DFT results

PW91 gives Ti-site Sn (SnTi) in Ti2HfCN2 (space group I4/mmm) (1-in-10 replacement) (remark: doubtful: it includes the strain energy of another functional's geometry) a substitution energy E_sub of 6.19 eV.
PET-OMat-S+D3(BJ) (machine-learned potential) predicts that In-site Pb (PbIn) in indium(II) telluride (InTe) (space group P63/mmc) (doped at 1 in 16, biaxially strained by -1.2% in the (0001) plane) has a substitution energy E_sub of 0.88 eV.